[HSEsol] La2SSe2, atomically thin sheet: ionization potential = 7.45 eV
[PBEsol] TiVO4 in I-4m2, +2% isotropic strain within the (110) plane: strain normal to the (110) plane = -2.095 %